DFT results

| Crystal | System | Method | Remark | Energy of mixing from Sb2OS2 and Bi2OS2 as such sheets [meV/atom] |
|---|---|---|---|---|
| Bi1 O1 S2 Sb1 | 2D sheet | SCAN | doubtful: it includes the strain energy of another functional's geometry | 3.308 |
| Bi3SbO2S4 | sheet | SCAN | doubtful: it includes the strain energy of another functional's geometry | -25.48 |